bare (110)-oriented molybdenum surface, surface Mo atom (bonded to 10 Mo, and to In of the adsorbate; 0.1 Å below the adsorbate-free surface's top heavy atom; one of 2 alike) beside the adsorbed product of the step InMe3 → InMe2* + Me*, coverage 0.89 per nm² by r2SCAN ΔSCF on r2SCAN+rVV10 geometries (remark: its lab check passed, but had no case like this; the product may have lower forms) => Fermi-referenced Mo 3d5/2 XPS binding energy calibrated to a single measured peak 227.53 eV, Mo 3d5/2 core-level shift with respect to the substrate line -0.37 eV, initial-state term of ΔE<sub>B</sub>(Mo 3d5/2) relative to the substrate line -0.31 eV, final-state relaxation term in BE(Mo 3d5/2) − BE(substrate Mo 3d5/2) -0.06 eV